Simulation summary

Formula, Space group, Case, Method, Result
Cu₄SnGeS₆, "P1, no. 1", "m/n superlattice, m = 1, n = 1", DFT (PBEsol), average distance between Ge and its 4 nearest neighbours 2.294 Å
SiGeO₄, "P222₁, no. 17", "m/n superlattice, m = 2, n = 2", HSE06 hybrid DFT, average distance between Ge and its 4 nearest neighbours 1.728 Å
Li₄SiGeTe₆, "Pmm2, no. 25", "m/n superlattice, m = 2, n = 2", HSE06 hybrid DFT, average distance between Ge and its 4 nearest neighbours 2.614 Å
TiGeO₄, "P2₁, no. 4", "m/n superlattice, m = 4, n = 4", r2SCAN meta-GGA, average distance between Ge and its 4 nearest neighbours 1.748 Å; average distance between Ti and its 4 nearest neighbours 1.812 Å